DFT results

Formula, Symmetry, Method, Result
ScZr2Ir3SnTe2, Cm, r2SCAN+rVV10, ΔEf -0.99 eV atom⁻¹
Ca2Pt(OH)2S2, C2/m, r2SCAN, rigidity modulus 22 GPa; elastic modulus (E) 57 GPa